* tetragonal BaIrAgGa2 in P4/mmm: r²SCAN absorption cross section per unit volume of a small sphere in water from 400 to 700 nm 8.7 μm²/μm³, absorption cross section per unit volume of a small sphere in water from 700 to 1350 nm 2.5 μm²/μm³